Crystal; Space group; System; Theory; Remark; net unpaired spin inside the atomic Voronoi polyhedron [electrons]; s-orbital spin population in the atom's PAW sphere [electrons]; Spin-up minus spin-down p occupation in the atom's PAW sphere [electrons]; d contribution to the site's PAW-sphere spin magnetisation [electrons]
monoclinic HfO2; P21/c, monoclinic; (Mg(Hf)–S(O)) defect complex, charge -1, spin 1/2, on the O site with 3 Hf at a mean 2.08 Å, about C1 symmetry, nucleus: Hf with 6 O at 2.04 to 2.23 Å and 1 S at 2.75 Å, 2.75 Å from the atom with the most spin; HSE06 hybrid DFT; this charge is never the stable one; 0.050; 0.001; 0.003; 0.026